r2SCAN on r2SCAN+rVV10 geometries gives an F atom (in ClF2; bonded to Cl) of reacted ClF3 (split into ClF2 (on Hf and O) and F (on Hf)) on hydroxylated monoclinic HfO2(001), with 7.6 bridging OH per nm² (coverage 0.95 per nm²) (remark: other products may be lower) a ground-state Bader charge of F of -0.44 e.